First-principles data

harmonic transition-state theory on r²SCAN+rVV10//rev-vdW-DF2 gives the surface step SiHCl3* → SiHCl2* + Cl* on the Si-terminated (011) facet of MnP-structured RhSi (axis convention b < a < c) at 12.6 Si/nm² precoverage (A = 1.58 nm²) (remark: the same calculation in rev-vdW-DF2 missed its lab check on clean surfaces' barriers; the search may have missed a lower arrangement of the layer; the saddle is mainly another motion than the bond's breaking) a log10(kf/s⁻¹) at 200 °C of 7.2, a log10(kf/s⁻¹) at 300 °C of 8.1, a log10(kf/s⁻¹) at 400 °C of 8.7 and a log10 of the reactive sticking coefficient at 300 °C of -4.2.

DD-PBE0 on HSE06 geometries predicts that interstitial rhodium in m-HfO2 (charge +2, spin 1/2, about Ci symmetry, nucleus: Hf with 7 O at 2.04 to 2.24 Å, 7.03 Å from the atom with the most spin, mean of 2 alike) has a net spin within the atom's Voronoi cell of 0.000 electrons.

r²SCAN+rVV10 predicts that sphalerite-type ZnO with Co occupying 4.17% of the cation sublattice (fully relaxed, single Zn46Co2O48 SQS) (remark: not checked against measurements) has an a of 4.539 Å.

DD-RSH-CAM predicts that a ruthenium substitutional on indium in AlInP2 (No. 115) has a highest stable charge state of 1 e and a q_min (lowest stable charge state) of -2 e.

r²SCAN ΔSCF gives a W atom (bonded to 2 O at 2.06 to 2.14 Å, 1 N at 2.13 Å and 6 W at 2.69 to 3.24 Å; bonded to the added N; in the electrode's outer plane) at N on O's site (1.2 Å outside the electrode's outer plane) in a stack of a-Al2O3 between two W(110) contacts (6.2 extra O/nm²) (remark: atoms' shifts narrowly missed their lab check; one small model of the interface; the stack has a lower, rebuilt form) a W 4f7/2 XPS peak position in binding energy (EF = 0, calibrated to one measured peak) of 31.61 eV and a W 4f core-level shift relative to the mean binding energy inside the defect-free electrode of 0.50 eV.

r²SCAN+rVV10 gives the band of the C-C stretch of CH3 bonded to C (mixed with the skeletal bend at C bonded to three C and Hf; one mode per cell) at the reacting site after the step N-H* + Hf(MeCp)2Me(OMe) → N-Hf(MeCp)2(OMe)* + CH4 on β-Si3N4(0001) covered with NH2 (6.0 nm⁻²) and NH (6.0 nm⁻²) (simulation cell of 1.5 nm²) (remark: not checked against measurements; the product may have lower forms) an infrared intensity I⊥ (per cell, field perpendicular to the surface plane) of 0.5 km/mol.

HSE06-D3(BJ)//r²SCAN+rVV10 predicts that the reaction Sn(OCH3)3* + F* + CH3OH(g) → Sn(OCH3)4* + HF(g) at a top Sn atom (originally bonded to 5 O and 1 F) on fluorinated (110) surface of rutile SnO2 bearing 9.3 F atoms per nm² (cell area 1.29 nm²) (remark: not checked against measurements; a state may be metastable; sensitive to the slab's thickness) has a ligand uptake energy (negative = exothermic) of 0.11 eV.

LAK with a full core hole on r²SCAN geometries predicts that a random O atom in amorphous In-Ga-Zn oxide (In:Ga:Zn = 3:2:1) (defect-free) (remark: such values missed their lab check; a learned potential made the glass) has a center of gravity of the O K-edge absorption from 528 to 548 eV (mean of the 4 sites coordinated to 2 In, 1 Ga and 1 Zn, with 1 eV broadening, energy scale calibrated to the measured ZnO peak) of 538.46 eV, an E_centroid (O K-edge XAS, 528–548 eV, 1 eV broadening, calibrated to expt. ZnO peak, avg. of the 3 sites bonded to 2 In + 1 Zn) of 538.27 eV, an E_centroid (O K-edge XAS, 528–548 eV, 1 eV broadening, calibrated to expt. ZnO peak, avg. of the 7 sites bonded to 3 In + 1 Ga) of 538.55 eV, an E_centroid (O K-edge XAS, 528–548 eV, 1 eV broadening, calibrated to expt. ZnO peak, avg. of the 5 sites bonded to 3 In + 1 Zn) of 538.22 eV, an O K-edge XAS centroid (528–548 eV, 1 eV broadening, calibrated to the measured ZnO peak, averaged over the 5 O sites bonded to 4 In) of 538.44 eV and an E_centroid (O K-edge XAS, 528–548 eV, 1 eV broadening, calibrated to expt. ZnO peak, avg. of the 3 sites bonded to 1 In + 2 Ga) of 538.93 eV.